DFT results

Formula  Space group  Method  Electron-phonon resistivity at 300 K [μΩ-cm]
RhCuAl2  P4/mmm  DFT (PBEsol)  13.5
Sc4SnN2Se  P-6m2  DFT (r2SCAN)  27.8